DFT-HSE06 gives Cl6K3NaV [R-3c] a calculated band gap of 4.45 eV.